{"formula": "RuLi2Sb2", "sg": "Cmcm, orthorhombic", "xc": "PET-OMAD-S (machine-learned potential)", "incompressibility [GPa]": 44}
{"formula": "Zr3Hf3C2N4", "sg": "Pm, monoclinic", "xc": "PET-OMat-S (machine-learned potential)", "incompressibility [GPa]": 236}
{"formula": "ThSe3", "sg": "P21/m", "xc": "r2SCAN+D3(BJ)", "incompressibility [GPa]": 31}
{"formula": "SnGe2SSe2", "sg": "P3m1, trigonal", "xc": "PBEsol", "incompressibility [GPa]": 49}
{"formula": "ScIn2AlN4", "sg": "Pmmm", "xc": "MACE-MPA-0 (machine-learned potential)", "incompressibility [GPa]": 192}
{"formula": "ordered Ta1.5Nb1.5Ga2", "sg": "Amm2, orthorhombic", "xc": "PET-OMat-S (machine-learned potential)", "incompressibility [GPa]": 175}
{"formula": "Al4AsP3O16", "sg": "I-4, tetragonal", "xc": "MACE-MPA-0+D3(BJ) (machine-learned potential)", "incompressibility [GPa]": 19}
{"formula": "MoTa3", "sg": "Fm-3m, cubic", "xc": "EAM (force field)", "incompressibility [GPa]": 204}
{"formula": "Al2AgPd4Li", "sg": "R-3m, rhombohedral", "xc": "MACE-MPA-0 (machine-learned potential)", "incompressibility [GPa]": 122}
{"formula": "V2CrTa3C6", "sg": "P-6", "xc": "PET-OMat-S (machine-learned potential)", "incompressibility [GPa]": 267}
{"formula": "Al2GaInZn2O8", "sg": "C2/m, monoclinic", "xc": "SevenNet-l3i5 (machine-learned potential)", "incompressibility [GPa]": 168}
{"formula": "Ni4CoFe3", "sg": "Pm, monoclinic", "xc": "EAM (force field)", "incompressibility [GPa]": 144}